DFT results

Cl4NaOV [C2, monoclinic]
functional: rVV10
average V-site bond length (2 nearest neighbors): 1.935 angstrom

AsB3PSb [P3m1, trigonal]
functional: DFT-PBEsol
computed direct gap Eg,dir: 1.476 eV

CoNiTa [P63/mmc, hexagonal], on the lattice of TaIrCo
functional: DFT (LDA)
DOS within ~0.2 eV of EF: 0.936 states/eV per atom
largest atomic spin magnetic moment: 0.000 Bohr magnetons

GaHf2O [Cm, monoclinic]
functional: DFT (LDA)
DOS within ~0.4 eV of EF: 0.661 states/eV per atom

P2Ru3Ti2 [R3m, rhombohedral]
functional: r2SCAN+SOC
average volume per atom: 14 A^3/atom

C2GeTi3 [P63/mmc, hexagonal], +1.6% biaxial strain in the (0001) plane
functional: DFT-PBEsol
DOS within ~0.4 eV of EF: 0.320 states/eV per atom
strain energy Es: 7.721 meV/atom
average of the two in-plane principal stresses (tension taken as positive): 6.366 GPa

Ag2LiNbSSe3 [Cm, monoclinic]
functional: hybrid DFT (HSE06)
highest Γ-point phonon frequency of the simulation cell: 429.5 cm-1
energy of mixing ΔE_mix (reference states: LiAg2NbSe4 and LiAg2NbS4, both in space group P-42m): -1.591 meV/atom

ordered Mo0.5W0.5SeTe [P-6m2, hexagonal]
functional: hybrid DFT (HSE06)
computed Eg: 1.0 eV

CuNi3Pt2 [C2/m, monoclinic]
functional: EAM (force field)
compression modulus: 196 GPa

ordered Sn0.2Si0.8 [Imm2, orthorhombic]
functional: DFT (r2SCAN)
remark: without LO-TO splitting
highest Γ-point phonon frequency: 494 cm-1

WCu2Ag [P4/mmm]
functional: hybrid DFT (HSE06)
compression modulus: 155 GPa

BiLu2NbO8 [C2, monoclinic]
functional: DFT-PBEsol
compression modulus: 146 GPa

Al3N2P [I-4m2, tetragonal]
functional: DFT (LDA)
average volume per atom: 13 A^3/atom

BIr [Pnma, orthorhombic]
functional: WC
DOS within ~0.2 eV of EF: 0.116 states/eV per atom

B6GaTi2 [R-3m, rhombohedral]
functional: vdW-DF-cx
DOS within ~0.2 eV of EF: 0.200 states/eV per atom

SrAlZn2Ga [Imm2]
functional: PET-OMAD-S (machine-learned potential)
compression modulus: 57 GPa